{"formula": "triclinic MgBa15Te8O40", "sg": "P1", "xc": "r2SCANh", "formation energy [eV/atom]": -2.24}
{"formula": "triclinic RhTe7Se32", "sg": "P1", "xc": "r2SCAN+rVV10", "formation energy [eV/atom]": 0.08}
{"formula": "monoclinic BaTlNaO3", "sg": "Cc", "xc": "DFT-r2SCAN", "formation energy [eV/atom]": -1.73}
{"formula": "orthorhombic Ru13Mn3", "sg": "Amm2", "xc": "DFT-r2SCAN", "formation energy [eV/atom]": 0.06}
{"formula": "RhPt2Bi4", "sg": "C2/m", "xc": "DFT-r2SCAN", "formation energy [eV/atom]": -0.26}
{"formula": "Ba4AlSi3", "sg": "Pmm2", "xc": "revTPSS", "formation energy [eV/atom]": -0.43}
{"formula": "orthorhombic Mn2Nb9Ge8", "sg": "Pnma", "xc": "DFT-r2SCAN", "formation energy [eV/atom]": -0.43}
{"formula": "sulvanite copper niobium sulfide", "sg": "P-43m", "xc": "r2SCAN+rVV10", "formation energy [eV/atom]": -0.70}